With strained cells' stresses (r2SCAN+rVV10), we obtain for NbCuK2S4 in Fddd a longitudinal modulus used as AMSET input of 41 GPa. With strained cells' stresses (r2SCAN), we obtain for MgAg2SiTe4 in I-42m a longitudinal modulus used as AMSET input of 63 GPa. With strained cells' stresses (r2SCAN), we obtain for Cu2SiTe3 in Cc a longitudinal modulus used as AMSET input of 96 GPa. With strained cells' stresses (r2SCAN+rVV10), we obtain for InZn2LiTe4 in I-42m a longitudinal modulus used as AMSET input of 62 GPa.